DFT results

Task: estimate the PBEsol result for perovskite-phase SrTiO₃ with Ca occupying 5 of the Sr sites in 8 formula units (one quasi-random cell, stress-free, space group Pm, pseudocubic axes a ≤ b ≤ c) (remark: not checked against measurements; the perovskite cell's tilts and polarity may come from its cation order; omits the quantum motion that keeps real SrTiO3 non-polar; includes local shifts around the defects).
Answer: avg. Ti polar shift ∥ a 0.000 Å, polar displacement parallel to b averaged over titanium sites 0.067 Å and c component of the average Ti polar displacement 0.057 Å

Task: estimate the LDA result for perovskite-phase SrTiO₃ with C occupying 1 of the Ti sites in 8 formula units (stress-free, space group P1, pseudocubic axes a ≤ b ≤ c) (remark: not checked against measurements; omits the quantum motion that keeps real SrTiO3 non-polar; includes local shifts around the defects).
Answer: avg. Ti polar shift ∥ a 0.066 Å, polar displacement parallel to b averaged over titanium sites 0.051 Å and c component of the average Ti polar displacement 0.069 Å

Task: estimate the PBEsol result for Sn-doped rutile TiO₂ (1 Sn replacing Ti in 8 formula units) ((110) film clamped to the lattice of RuO2, space group Cm, the ideal rutile cell's axes a ≤ b) (remark: not checked against measurements; functionals disagree on whether it's polar; undoped rutile TiO2 comes out much too soft; includes local shifts around the defects).
Answer: avg. Ti polar shift ∥ a 0.007 Å, polar displacement parallel to b averaged over titanium sites 0.007 Å and c component of the average Ti polar displacement 0.013 Å

Q: What does LDA give for an anatase TiO₂ supercell of 8 formula units with 2 Ti replaced by Al and 2 H added interstitially (lowest arrangement found, stress-free, space group P21, the ideal anatase cell's axes a ≤ b) (remark: not checked against measurements; includes local shifts around the defects)?
A: The avg. Ti polar shift ∥ a is 0.021 Å, the polar displacement parallel to b averaged over titanium sites is 0.021 Å, the c component of the average Ti polar displacement is 0.000 Å and the ionic dipole moment per unit volume from formal charges is 1.4 μC cm⁻².

Task: estimate the PBEsol result for perovskite SrTiO3 with 4 Sn for Ti in 8 formula units (one quasi-random cell, stress-free, space group Cc, pseudocubic axes a ≤ b ≤ c) (remark: not checked against measurements; its symmetry isn't settled; omits the quantum motion that keeps real SrTiO3 non-polar; includes local shifts around the defects).
Answer: avg. Ti polar shift ∥ a 0.031 Å, polar displacement parallel to b averaged over titanium sites 0.058 Å and c component of the average Ti polar displacement 0.058 Å

Q: What does PBEsol give for Ruddlesden-Popper Sr2TiO4 ((001) film at +2% biaxial strain, space group Fmm2, the ideal Ruddlesden-Popper cell's axes a ≤ b) (remark: not checked against measurements; functionals disagree on whether it's polar)?
A: The avg. Ti polar shift ∥ a is 0.044 Å, the polar displacement parallel to b averaged over titanium sites is 0.044 Å and the c component of the average Ti polar displacement is 0.000 Å.

Q: What does LDA give for rutile-structured TiO₂ with 1 indium substituted for titanium and 1 interstitially incorporated hydrogen per 8 formula units (lowest arrangement found, stress-free, space group P1, the ideal rutile cell's axes a ≤ b) (remark: not checked against measurements; undoped rutile TiO2 comes out much too soft; includes local shifts around the defects)?
A: The avg. Ti polar shift ∥ a is 0.049 Å, the polar displacement parallel to b averaged over titanium sites is 0.012 Å, the c component of the average Ti polar displacement is 0.010 Å and the ionic dipole moment per unit volume from formal charges is 8.7 μC cm⁻².

Q: What does PBEsol give for anatase TiO₂ co-doped with 1 Y and 1 Sb on Ti sites per 8 formula units (lowest arrangement found, stress-free, space group P1, the ideal anatase cell's axes a ≤ b) (remark: not checked against measurements; functionals disagree on whether it's polar; includes local shifts around the defects)?
A: The avg. Ti polar shift ∥ a is 0.006 Å, the polar displacement parallel to b averaged over titanium sites is 0.017 Å and the c component of the average Ti polar displacement is 0.065 Å.

Q: What does PBEsol give for Zn-doped, O-deficient anatase TiO₂ (1 Zn_Ti + 1 V_O in 12 f.u.) (lowest arrangement found, stress-free, space group Cm, the ideal anatase cell's axes a ≤ b) (remark: not checked against measurements; an anion lies between two sites, so this means little; includes local shifts around the defects)?
A: The avg. Ti polar shift ∥ a is 0.000 Å, the polar displacement parallel to b averaged over titanium sites is 0.010 Å, the c component of the average Ti polar displacement is 0.017 Å and the ionic dipole moment per unit volume from formal charges is 4.8 μC cm⁻².

Q: What does r2SCAN+rVV10 give for rutile TiO2 ((111) film at -3% biaxial strain, space group Cm, the ideal rutile cell's axes a ≤ b) (remark: not checked against measurements; functionals disagree on how polar it is; undoped rutile TiO2 comes out much too soft)?
A: The avg. Ti polar shift ∥ a is 0.019 Å, the polar displacement parallel to b averaged over titanium sites is 0.019 Å and the c component of the average Ti polar displacement is 0.016 Å.

Q: What does r2SCAN+rVV10 give for a rutile TiO₂ supercell (8 formula units) containing 1 oxygen vacancy and 2 Al substituting for Ti (lowest arrangement found, (101) film strained 50% of the way to the lattice of RuO2, space group P1, the ideal rutile cell's axes) (remark: not checked against measurements; undoped rutile TiO2 comes out much too soft; includes local shifts around the defects)?
A: The avg. Ti polar shift ∥ a is 0.037 Å, the polar displacement parallel to b averaged over titanium sites is 0.036 Å, the c component of the average Ti polar displacement is 0.042 Å and the ionic dipole moment per unit volume from formal charges is 12.1 μC cm⁻².

Q: What does r2SCAN+rVV10 give for a coherent, periodic (111) multilayer of perovskite-phase SrTiO₃ and LaScO₃ (2 and 2 cation planes in turn, stress-free, space group P1, pseudocubic axes a ≤ b ≤ c) (remark: not checked against measurements; omits the quantum motion that keeps real SrTiO3 non-polar)?
A: The avg. Ti polar shift ∥ a is 0.039 Å, the polar displacement parallel to b averaged over titanium sites is 0.057 Å and the c component of the average Ti polar displacement is 0.013 Å.

Q: What does PBEsol give for a rutile TiO₂ supercell (8 formula units) containing 1 oxygen vacancy and 1 Mg substituting for Ti (lowest arrangement found, (110) film at 0% biaxial strain, space group Cm, the ideal rutile cell's axes a ≤ b) (remark: not checked against measurements; for one orientation of the dopants; undoped rutile TiO2 comes out much too soft; includes local shifts around the defects)?
A: The avg. Ti polar shift ∥ a is 0.001 Å, the polar displacement parallel to b averaged over titanium sites is 0.001 Å and the c component of the average Ti polar displacement is 0.099 Å.

Task: estimate the PBEsol result for a coherent, periodic (111) multilayer of perovskite-phase SrTiO₃ and BaTiO₃ (2 and 2 cation planes in turn, stress-free, space group Cm, pseudocubic axes a ≤ b ≤ c) (remark: not checked against measurements; omits the quantum motion that keeps real SrTiO3 non-polar).
Answer: avg. Ti polar shift ∥ a 0.073 Å, polar displacement parallel to b averaged over titanium sites 0.075 Å and c component of the average Ti polar displacement 0.085 Å

Q: What does PBEsol give for rutile TiO₂ with 1 Ti replaced by Sc and 1 O by Cl in a supercell of 8 formula units (lowest arrangement found, stress-free, space group Cm, the ideal rutile cell's axes a ≤ b) (remark: not checked against measurements; undoped rutile TiO2 comes out much too soft; includes local shifts around the defects)?
A: The avg. Ti polar shift ∥ a is 0.096 Å, the polar displacement parallel to b averaged over titanium sites is 0.056 Å and the c component of the average Ti polar displacement is 0.000 Å.

Task: estimate the LDA result for a rutile TiO₂ supercell (16 formula units) containing 1 oxygen vacancy and 2 Al substituting for Ti (lowest arrangement found, (101) film at 0% biaxial strain, space group Fmm2, the ideal rutile cell's axes) (remark: not checked against measurements; functionals give different space groups; for one orientation of the dopants; undoped rutile TiO2 comes out much too soft; includes local shifts around the defects).
Answer: avg. Ti polar shift ∥ a 0.034 Å, polar displacement parallel to b averaged over titanium sites 0.034 Å and c component of the average Ti polar displacement 0.000 Å